4H-silicon carbide [P6$_3$mc, no. 186], defect pair of C-site S and Si-site Ti, 4H polytype, charge +1, spin 1/2, on the quasi-cubic site of C and the quasi-cubic site of Si, about Cs symmetry, nucleus: Si with 3 C at 1.84 to 1.85 Å and 1 S at 2.17 Å, 3.78 Å from the atom with the most spin, mean of 2 alike by HSE06 (remark: not fully relaxed; the isotropic part lacks core polarization) → isotropic ²⁹Si hyperfine coupling a -14.6 MHz, axial ²⁹Si hyperfine coupling b (A∥ = a + 2b) -1.31 MHz
diamond cubic Si [Fd-3m], vacancy of Si next to interstitial Li, charge +1, spin 1, about C3v symmetry, nucleus: Si with 4 Si at 2.36 to 2.37 Å, 3.69 Å from the atom with the most spin, mean of 3 alike by r2SCAN on HSE06 geometries (remark: the isotropic part lacks core polarization) → isotropic ²⁹Si hyperfine coupling a -12.2 MHz, axial ²⁹Si hyperfine coupling b (A∥ = a + 2b) -2.54 MHz